HgHCl (space group P1)
functional: PET-OMAD-S+D3(BJ) (machine-learned potential)
remark: without LO-TO splitting
top optical phonon: 4070 cm⁻¹

BaCaS2 (space group R-3m), -0.8% biaxial strain in the (0001) plane
functional: PET-MAD-S 1.6 (machine-learned potential)
remark: without LO-TO splitting
top optical phonon: 258 cm⁻¹